Q: What does PBEsol give for the (100) surface plane of LaVO₃ (lanthanum vanadite) [#62] (8.2 Å thick) (remark: not the ground state)?
A: The E_vac − EF is 3.3 eV.

Q: What does HSE06 give for Zr3PbO8 [I-42m]?
A: The cell parameter a is 5.121 Å and the c is 10.62 Å.

Task: estimate the HSE06 result for the v_Cu (q = 0) defect (site 2 of 5) in SrMgCu₁₀ intermetallic [#47] (supercell size: 24 atoms, reference: pure elements) (remark: doubtful: it includes the strain energy of another functional's geometry).
Answer: formation energy E_f 1.0 eV

Task: estimate the HSE06 result for Ca2CuAgCoO2S2 [I-4m2].
Answer: calculated band gap 0.0 eV

Task: estimate the HSE06 result for the v_Se (q = 0) defect (site 2 of 2) in a sheet of Mo₄S₅Se₂Te (supercell of 36 atoms) (remark: doubtful).
Answer: CBM depth below vacuum 4.1 eV

Task: estimate the r²SCAN+D3(BJ)-ATM result for a neutral Sb vacancy in In4P3Sb [Pmm2] (32-atom cell).
Answer: calculated HOMO-LUMO energy gap ΔEHL 0.000 eV

Q: What does PBEsol give for Sr₆N₂OF₃(010) surface [#12] (5.6 Å thick)?
A: The E_vac − EF is 2.4 eV.

Q: What does MACE-MPA-0 (machine-learned potential) give for a neutral Al-on-Ga antisite (site 5 of 5) in Ga5AlAs3Sb3 [Pm] (24-atom cell, from the pure elements)?
A: The formation energy E_f is -0.1 eV.